Ag2Au3Al (Cmmm); r2SCAN; bare Drude plasma energy: 7.33 eV; minimum Drude plasma frequency over polarization directions: 7.09 eV; plasmonic FOM (−Re ε/Im ε) at 633 nm: 1.8; solar energy absorption of an opaque layer: 19 %; luminous transmittance of a 10 nm thick film: 35 %; hyperbolic window width: 0.00 eV
orthorhombic HfNbGa₂ (Amm2); r2SCAN; ε2 at 0.5 eV excluding the intraband (Drude) term: 23; ε2 at 0.75 eV excluding the intraband (Drude) term: 24; ε2 at 1 eV excluding the intraband (Drude) term: 22; ε2 at 1.25 eV excluding the intraband (Drude) term: 24; ε2 at 1.5 eV excluding the intraband (Drude) term: 23; ε2 at 2 eV excluding the intraband (Drude) term: 18
orthorhombic Ta₅Nb₂Fe (Pbam); r2SCAN; on-site magnetic moment m_Nb: -0.20 μ_B; on-site magnetic moment m_Fe: 1.85 μ_B
LaNi2Si (P63/mmc); r2SCAN; ε2 at 3 eV excluding the intraband (Drude) term: 11; ε2 at 5 eV excluding the intraband (Drude) term: 7.4